crystal, symmetry, system, functional, remark, result
interstitial B at the Si-terminated CoSi2(111)–Ta-terminated WC-type TaN(0001) coincidence boundary, -, "one solute atom per 0.86 nm², matched at 7:12 surface cells, rotated by 10.9°, TaN strained by -2.2% and -2.2%", RPBE, "the same calculation in r2SCAN missed its lab check; an idealized interface, with no sites tried inside the TaN; the conductor would break within itself first", "change in ideal work of separation per segregant atom, Rice-Wang thermodynamic model, segregant on the TaN fracture surface (negative if embrittling) 0.44 eV"
reaction Ta(Cp)* + H* → Ta* + CpH* on Al-terminated Al3Ta(110), -, -, r2SCAN+rVV10//rev-vdW-DF2, this method puts whole depositions too far uphill, "reaction energy relative to isolated adsorbed species, without coadsorbate interactions 2.63 eV"
disordered RuO2 on Ru(0001) with an OH density of 3.8 nm⁻² (ruthenium native-oxide model), -, "acetylacetone (enol) adsorbed, 1.57 nm² cell, gas at 10 Pa", transition-state theory on optB88-vdW//r2SCAN+rVV10, not checked against measurements; its electronic state is in doubt; one patch of a glass that a learned potential made, "log10(equilibrium coverage) of the molecularly adsorbed species at 250 °C, as a fraction of sites and with reactions neglected -4.0"
reaction Mo(CH2CHCH2)Cp(CO)2(g) + 5/2 N2H4(g) → Mo(s) + CH2CCH2(g) + 5 HCN(g) + 2 CO(g) + 11/2 H2(g), -, -, RPBE//rev-vdW-DF2, "this method missed its lab check, putting depositions too far uphill", "reaction energy from total electronic energies 7.54 eV; ΔG_rxn (200 °C, each gas at 1 bar) -1.12 eV; ΔG_rxn (300 °C, each gas at 1 bar) -2.56 eV; ΔG_rxn (400 °C, each gas at 1 bar) -4.01 eV"
"a rearranged form of hydroxylated hexagonal La2O3(0001), with OH, after replacing 10.0 OH per nm² by F", -, 1.20 nm² cell, HSE06//r2SCAN+rVV10, "a rebuilt layer, which a real surface needn't reach", "E_v of the slab's upper half relative to E_vac -6.72 eV; lowest unoccupied state in the upper half of the slab, referenced to the vacuum level -1.35 eV"
Bi-doped tetragonal (P42/nmc) ZrO2 with Bi on 6.25% of cation sites and compensating vacancies on 1.56% of O sites, -, "stress-free, one quasi-random Zr30Bi2O63 cell", r2SCAN+rVV10, -, "mean Bi charge state from Bader partitioning, positive for electron loss 1.98 e; mean Zr charge state from Bader partitioning, positive for electron loss 2.69 e; mean O charge state from Bader partitioning, positive for electron loss -1.35 e"
aqueous equilibrium [MoO(OH)3(H2O)] + Cl⁻ + H⁺ ⇌ [MoOCl(OH)2(H2O)2], -, -, ωB97M-V/SMD//B3LYP-D4 with no outer waters and a literature proton hydration energy, "not checked against measurements, and ωB97M-V/SMD's mean absolute error on binding constants is 8.1 log units", logarithmic equilibrium constant log K at 25 °C 6.8; ΔG° of reaction at 25 °C -38.6 kJ/mol
Pt2Al3, "P-3m1, trigonal", Pt vacancy (V_Pt), PBEsol + dilute-defect thermodynamics, not checked against measurements, "effective energy of formation of the defect at low temperature, stoichiometric crystal 1.53 eV"
gas-phase dissociation RuCpCl(CO)2⁻ → RuCp(CO)2⁻ + Cl, -, -, ωB97M-V//ωB97X-D3(BJ), not checked against measurements, energy change on dissociation at 0 K 2.73 eV
indium(III) phosphide (InP), -, "B interstitial (B_i), charge +1", HSE06 hybrid DFT, -, d(B–P) to the closest P atom 1.73 Å; k_stretch(B–P) for the nearest P 30.2 eV/Å²; d(B–In) to the closest In atom 2.25 Å; k_stretch(B–In) for the nearest In 10.1 eV/Å²; boron–indium separation for the 2nd through 4th closest neighboring indium atoms 3.05 Å; B–In stretching force constant for the 2nd to 4th nearest In atoms 0.3 eV/Å²
CH3NH2 adsorbed on Si-terminated NbSi2(10-12), -, -, rev-vdW-DF2, the surface itself rearranges, "adsorption zero-point energy difference, adsorbed minus free state 0.09 eV; Bader charge on the adsorbate (net) 0.05 e; Δφ on adsorption at 1.53 nm² per adsorbate -0.66 eV; ω_max of the adsorbate (harmonic) 3400 cm⁻¹"
ditungsten nitride (W2N), "I41/amd, tetragonal", "randomly distributed substitutional Al on W sites, 12.0 per 100 lattice sites, or 18% of the W sites", r2SCAN on PBEsol geometries, -, approximate W share of the projected DOS at the Fermi level 91 %; approximate N share of the projected DOS at the Fermi level 8 %; approximate Al share of the projected DOS at the Fermi level 1 %
the reaction AlHCl2* → AlHCl* + Cl* on Al/Sc-terminated Al3Sc(111), -, -, rev-vdW-DF2, -, "d_TS(Al-Cl), breaking bond 2.39 Å; rigid-slab imaginary frequency at the first-order saddle point, given as a positive number 2 cm⁻¹; net atomic Bader charges summed over the adsorbate in the transition state -0.90 e; change in forward activation energy on including zero-point energy -0.02 eV"
aqueous oxidation of the Si-P bond of SiH2(OH)-PH2 (a cluster model of phosphorus-doped silicon) by H2O2, -, "3 further explicit waters, etchant at 1 mol/L, multistep oxidation", PBE0-D3(BJ)/SMD//B3LYP-D4, this method missed its lab check; leaves out a competing branch in which the oxidant splits, "Gibbs free energy of activation ΔG‡ at 25 °C for the greatest climb from the reactants or any previously reached minimum 87.7 kJ/mol; log10 k (Eyring, per bond, k in s⁻¹, 25 °C, 1 M etchant) -2.6"
LaAl, "Cmcm, orthorhombic", "r2SCAN structure, axes c < b < a", DFT (PBEsol), -, ballistic conductance per unit area across the (001) plane 0.267 ×10¹⁵ S/m²; ballistic conductance per unit area across the (100) plane 0.163 ×10¹⁵ S/m²; ballistic conductance per unit area across the (010) plane 0.216 ×10¹⁵ S/m²; ballistic conductance per unit area across the (110) plane 0.201 ×10¹⁵ S/m²; ballistic conductance per unit area across the (101) plane 0.255 ×10¹⁵ S/m²; ballistic conductance per unit area across the (011) plane 0.256 ×10¹⁵ S/m²
180° DW on (31-40) in wurtzite-type AlP, -, "an IDB* with a kink every 3½ cells, whose step moves those kinks, at -3% biaxial strain across the polar axis", LDA on r2SCAN+rVV10 geometries, not checked against measurements, wall energy 283.6 mJ/m²; Peierls barrier of the domain wall per unit area 137.5 mJ/m²
amorphous ternary oxide containing indium and zinc in a mole ratio of 1 to 5, -, "Zn atom (bonded to 4 O; 2.54 Å from the defect) at interstitial H (charge +1; as a hydroxyl; nearest metals Zn at 2.3 Å, Zn at 2.4 Å, Zn at 2.4 Å, Zn at 2.5 Å and Zn at 2.9 Å)", r2SCAN meta-GGA, "not checked against measurements; a learned potential made the glass; includes a lasting rearrangement of the glass; without the cell's charged background, about 0.2 eV higher per unit of positive charge; with the core hole its sign may differ", "ΔE_B(Zn 1s, initial state) with respect to the pristine-film Zn average 0.08 eV; change in the atom's initial-state Zn 1s binding energy on introducing the defect -0.17 eV"
LaPdSb2, "P4/nmm, tetragonal", r2SCAN structure, r2SCAN + Boltzmann transport with a constant mean free path, "this method missed its lab check; without dispersion, so weakly bound layers or chains may lie too far apart; the mean Hall coefficient's sign depends on the scattering that is assumed; so anisotropic that a polycrystal's value can lie far from the mean", "ordinary Hall coefficient R_0 at 295 K in a weak field parallel to a (negative for electron-like carriers) 5.04 ×10⁻¹⁰ m³/C; low-field ordinary Hall coeff. (295 K, B ∥ c, n-type negative) 1.87 ×10⁻¹⁰ m³/C; directional mean of the ordinary Hall coefficient for ω_cτ ≪ 1 at 295 K (R_H < 0 for electrons) 3.98 ×10⁻¹⁰ m³/C"
amorphous Si3N4 with 4.3 NH2 and 4.3 NH per nm², -, "TiCl4 adsorbed on a full inhibitor layer of acetic acid (bound by AcOH + NH2* → C2H3O2* + NH3; 4.3 per nm²), less one molecule per cell,, 1.16 nm² cell, gas at 10 Pa", transition-state theory on HSE06-D3(BJ)//r2SCAN+rVV10, not checked against measurements; one patch of a glass that a learned potential made; the slab has a lower form; with estimated vibrations, "log10(equilibrium coverage) of the molecularly adsorbed species at 250 °C, as a fraction of sites and with reactions neglected 0.0"
a-InGaZnO4 obtained at a quenching rate of 270 K ps⁻¹, -, "O atom (bonded to 2 In and 1 Ga at 1.82 to 2.12 Å), defect-free, quenched sample 6", r2SCAN with semicore states, such values missed their lab check; a learned potential made the glass, ¹⁷O NMR quadrupolar coupling parameter C_Q 5.46 MHz
"substrate-free HfO2 film with a thickness of 5 cation layers, cut parallel to the (111) plane of the polar Pca21 crystal", -, "polar axis c, with 6 H2O taken up on each face per 45 Å² cell", LDA on r2SCAN+rVV10 geometries, not checked against measurements; includes the effect of the field from its faces' net charge, "surface excess energy per unit area relative to the parent crystal and gaseous H2O at 0 K, averaged over both sides -1.286 J/m2; E − E_ref (ref.: bulk monoclinic P21/c with isolated H2O at 0 K) -311.8 meV per cation"
HN(CH3)2 adsorbed on Si-terminated HfSi(210) (axes b < c < a), -, -, RPBE//rev-vdW-DF2, the same calculation in rev-vdW-DF2 missed its lab check on binding energies, harmonic free energy of adsorption at 10 Pa and 200 °C 0.50 eV; harmonic free energy of adsorption at 10 Pa and 300 °C 0.75 eV; harmonic free energy of adsorption at 10 Pa and 400 °C 1.00 eV
Si2N2O, Cmc21, "interstitial Mn, in the lowest form on its migration path", r2SCAN meta-GGA, not checked against measurements, relaxation volume in charge state +2 with the Fermi level at the valence band maximum -10.0 Å3; relaxation volume in charge state +2 with the Fermi level at the conduction band minimum 11.3 Å3
the gas-phase dissociative ionization e⁻ + SiFBr3 → SiBr3⁺ + F + 2 e⁻, -, -, ωB97M-V//ωB97X-D3(BJ), not checked against measurements, thermodynamic threshold (T = 0 K) 13.96 eV